Calculated properties

Ca2Pt4Ga3Sn (space group P-4m2, No. 115)
functional: r2SCAN meta-GGA
Ca 3d projected DOS at the Fermi level (states/eV per Ca atom): 0.39
Pt 5d projected DOS at the Fermi level (states/eV per Pt atom): 0.26
Ga 4s projected DOS at the Fermi level (states/eV per Ga atom): 0.059
Ga 4p projected DOS at the Fermi level (states/eV per Ga atom): 0.46
Sn 5s projected DOS at the Fermi level (states/eV per Sn atom): 0.046
Sn 5p projected DOS at the Fermi level (states/eV per Sn atom): 0.56

BaLa5In4 (space group P4/mmm)
functional: r2SCAN meta-GGA
Ba 5d projected DOS at the Fermi level (states/eV per Ba atom): 0.99
La 5d projected DOS at the Fermi level (states/eV per La atom): 0.67
La 4f projected DOS at the Fermi level (states/eV per La atom): 0.066
In 5s projected DOS at the Fermi level (states/eV per In atom): 0.040
In 5p projected DOS at the Fermi level (states/eV per In atom): 0.23

SmZn5 (space group P6/mmm, No. 191)
functional: r2SCAN meta-GGA
Sm 5d projected DOS at the Fermi level (states/eV per Sm atom): 0.84
Zn 3d projected DOS at the Fermi level (states/eV per Zn atom): 0.007

BaCaPd (space group P21/m, No. 11)
functional: r2SCAN meta-GGA
Ba 5d projected DOS at the Fermi level (states/eV per Ba atom): 0.59
Ca 3d projected DOS at the Fermi level (states/eV per Ca atom): 0.26
Pd 4d projected DOS at the Fermi level (states/eV per Pd atom): 0.057

DyZn3 (space group Pnma, No. 62)
functional: r2SCAN meta-GGA
Dy 5d projected DOS at the Fermi level (states/eV per Dy atom): 0.97
Zn 3d projected DOS at the Fermi level (states/eV per Zn atom): 0.010

Hf6CoRu5 (space group Immm, No. 71)
functional: r2SCAN meta-GGA
Hf 5d projected DOS at the Fermi level (states/eV per Hf atom): 0.36
Co 3d projected DOS at the Fermi level (states/eV per Co atom): 0.31
Ru 4d projected DOS at the Fermi level (states/eV per Ru atom): 0.18

Zr3Mn6P5 (space group Pmmn, No. 59)
functional: r2SCAN meta-GGA
Zr 4d projected DOS at the Fermi level (states/eV per Zr atom): 0.60
Mn 3d projected DOS at the Fermi level (states/eV per Mn atom): 0.68
P 3p projected DOS at the Fermi level (states/eV per P atom): 0.11

MnPtZn2 (space group Fm-3m, No. 225)
functional: r2SCAN meta-GGA
Mn 3d projected DOS at the Fermi level (states/eV per Mn atom): 0.37
Pt 5d projected DOS at the Fermi level (states/eV per Pt atom): 0.18
Zn 3d projected DOS at the Fermi level (states/eV per Zn atom): 0.007

BaInSi (space group P63/mmc, No. 194)
functional: r2SCAN meta-GGA
Ba 5d projected DOS at the Fermi level (states/eV per Ba atom): 0.74
In 5s projected DOS at the Fermi level (states/eV per In atom): 0.025
In 5p projected DOS at the Fermi level (states/eV per In atom): 0.32
Si 3p projected DOS at the Fermi level (states/eV per Si atom): 0.26

Ta4InC3 (space group P63/mmc)
functional: r2SCAN meta-GGA
Ta 5d projected DOS at the Fermi level (states/eV per Ta atom): 0.51
In 5s projected DOS at the Fermi level (states/eV per In atom): 0.055
In 5p projected DOS at the Fermi level (states/eV per In atom): 0.15
C 2p projected DOS at the Fermi level (states/eV per C atom): 0.095

beta-Ta (space group P42/mnm, No. 136)
functional: r2SCAN meta-GGA
Ta 5d projected DOS at the Fermi level (states/eV per Ta atom): 0.60

RuZn2 (space group I41/amd, No. 141)
functional: r2SCAN meta-GGA
Ru 4d projected DOS at the Fermi level (states/eV per Ru atom): 0.73
Zn 3d projected DOS at the Fermi level (states/eV per Zn atom): 0.011

Sc9Zr4Al11 (space group Cmmm, No. 65)
functional: r2SCAN meta-GGA
Sc 3d projected DOS at the Fermi level (states/eV per Sc atom): 0.73
Zr 4d projected DOS at the Fermi level (states/eV per Zr atom): 0.99
Al 3p projected DOS at the Fermi level (states/eV per Al atom): 0.20

ZnIn3 (space group R-3m)
functional: r2SCAN meta-GGA
Zn 3d projected DOS at the Fermi level (states/eV per Zn atom): 0.008
In 5s projected DOS at the Fermi level (states/eV per In atom): 0.10
In 5p projected DOS at the Fermi level (states/eV per In atom): 0.33

Co3Ni4Rh (space group C2/m, No. 12)
functional: r2SCAN meta-GGA
Co 3d projected DOS at the Fermi level (states/eV per Co atom): 0.95
Ni 3d projected DOS at the Fermi level (states/eV per Ni atom): 0.85
Rh 4d projected DOS at the Fermi level (states/eV per Rh atom): 0.64

Sc2Ni3Si (space group P63/mmc)
functional: r2SCAN meta-GGA
Sc 3d projected DOS at the Fermi level (states/eV per Sc atom): 0.44
Ni 3d projected DOS at the Fermi level (states/eV per Ni atom): 0.38
Si 3p projected DOS at the Fermi level (states/eV per Si atom): 0.30

Ba5P5Br3 (space group C2/m, No. 12)
functional: r2SCAN+rVV10
Ba 5d projected DOS at the Fermi level (states/eV per Ba atom): 0.088
P 3p projected DOS at the Fermi level (states/eV per P atom): 0.24
Br 4p projected DOS at the Fermi level (states/eV per Br atom): 0.005

La5IrSi2 (space group Pnma, No. 62)
functional: r2SCAN meta-GGA
La 5d projected DOS at the Fermi level (states/eV per La atom): 0.73
La 4f projected DOS at the Fermi level (states/eV per La atom): 0.074
Ir 5d projected DOS at the Fermi level (states/eV per Ir atom): 0.15
Si 3p projected DOS at the Fermi level (states/eV per Si atom): 0.19

EuPaAs2 (space group R-3m, No. 166)
functional: r2SCAN+rVV10
Eu 5d projected DOS at the Fermi level (states/eV per Eu atom): 0.32
Eu 4f projected DOS at the Fermi level (states/eV per Eu atom): 0.58
Pa 6d projected DOS at the Fermi level (states/eV per Pa atom): 0.32
Pa 5f projected DOS at the Fermi level (states/eV per Pa atom): 2.36
As 4s projected DOS at the Fermi level (states/eV per As atom): 0.002
As 4p projected DOS at the Fermi level (states/eV per As atom): 0.044

RuZn (space group P4/nmm, No. 129)
functional: r2SCAN meta-GGA
Ru 4d projected DOS at the Fermi level (states/eV per Ru atom): 0.63
Zn 3d projected DOS at the Fermi level (states/eV per Zn atom): 0.004

Y3Cu2Zn9 (space group Immm, No. 71)
functional: r2SCAN meta-GGA
Y 4d projected DOS at the Fermi level (states/eV per Y atom): 1.24
Cu 3d projected DOS at the Fermi level (states/eV per Cu atom): 0.092
Zn 3d projected DOS at the Fermi level (states/eV per Zn atom): 0.011

Tl4Y3PaTe8 (space group R-3m, No. 166)
functional: r2SCAN+rVV10
Tl 6s projected DOS at the Fermi level (states/eV per Tl atom): 0.001
Tl 6p projected DOS at the Fermi level (states/eV per Tl atom): 0.017
Y 4d projected DOS at the Fermi level (states/eV per Y atom): 0.25
Pa 6d projected DOS at the Fermi level (states/eV per Pa atom): 0.33
Pa 5f projected DOS at the Fermi level (states/eV per Pa atom): 1.38
Te 5s projected DOS at the Fermi level (states/eV per Te atom): 0.002

Ta3Nb3Sn2 (space group Pmm2, No. 25)
functional: r2SCAN meta-GGA
Ta 5d projected DOS at the Fermi level (states/eV per Ta atom): 1.27
Nb 4d projected DOS at the Fermi level (states/eV per Nb atom): 1.34
Sn 5s projected DOS at the Fermi level (states/eV per Sn atom): 0.027
Sn 5p projected DOS at the Fermi level (states/eV per Sn atom): 0.24

LaYC (space group Pmmn)
functional: r2SCAN+rVV10
La 5d projected DOS at the Fermi level (states/eV per La atom): 0.89
La 4f projected DOS at the Fermi level (states/eV per La atom): 0.057
Y 4d projected DOS at the Fermi level (states/eV per Y atom): 0.78
C 2p projected DOS at the Fermi level (states/eV per C atom): 0.12

Ag2AsS2 (space group C2/m)
functional: r2SCAN meta-GGA
Ag 4d projected DOS at the Fermi level (states/eV per Ag atom): 0.048
As 4s projected DOS at the Fermi level (states/eV per As atom): 0.023
As 4p projected DOS at the Fermi level (states/eV per As atom): 0.27
S 3p projected DOS at the Fermi level (states/eV per S atom): 0.11

ScTi2Fe9 (space group R-3m)
functional: r2SCAN meta-GGA
Sc 3d projected DOS at the Fermi level (states/eV per Sc atom): 0.22
Ti 3d projected DOS at the Fermi level (states/eV per Ti atom): 0.40
Fe 3d projected DOS at the Fermi level (states/eV per Fe atom): 0.30

Hf3CS3 (space group P21/m, No. 11)
functional: r2SCAN meta-GGA
Hf 5d projected DOS at the Fermi level (states/eV per Hf atom): 0.35
C 2p projected DOS at the Fermi level (states/eV per C atom): 0.037
S 3p projected DOS at the Fermi level (states/eV per S atom): 0.065

ZrTiPd4 (space group Cmcm, No. 63)
functional: r2SCAN meta-GGA
Zr 4d projected DOS at the Fermi level (states/eV per Zr atom): 1.03
Ti 3d projected DOS at the Fermi level (states/eV per Ti atom): 1.58
Pd 4d projected DOS at the Fermi level (states/eV per Pd atom): 0.22

Hf3Ge (space group P42/n, No. 86)
functional: r2SCAN meta-GGA
Hf 5d projected DOS at the Fermi level (states/eV per Hf atom): 0.86
Ge 4s projected DOS at the Fermi level (states/eV per Ge atom): 0.016
Ge 4p projected DOS at the Fermi level (states/eV per Ge atom): 0.15

La3Sc2Ga4 (space group C2/m, No. 12)
functional: r2SCAN meta-GGA
La 5d projected DOS at the Fermi level (states/eV per La atom): 0.80
La 4f projected DOS at the Fermi level (states/eV per La atom): 0.060
Sc 3d projected DOS at the Fermi level (states/eV per Sc atom): 0.79
Ga 4s projected DOS at the Fermi level (states/eV per Ga atom): 0.020
Ga 4p projected DOS at the Fermi level (states/eV per Ga atom): 0.39

TiCu2Zn (space group F-43m, No. 216)
functional: r2SCAN meta-GGA
Ti 3d projected DOS at the Fermi level (states/eV per Ti atom): 1.21
Cu 3d projected DOS at the Fermi level (states/eV per Cu atom): 0.12
Zn 3d projected DOS at the Fermi level (states/eV per Zn atom): 0.018

Ca2CuSi3 (space group Fmmm, No. 69)
functional: r2SCAN meta-GGA
Ca 3d projected DOS at the Fermi level (states/eV per Ca atom): 0.14
Cu 3d projected DOS at the Fermi level (states/eV per Cu atom): 0.030
Si 3p projected DOS at the Fermi level (states/eV per Si atom): 0.13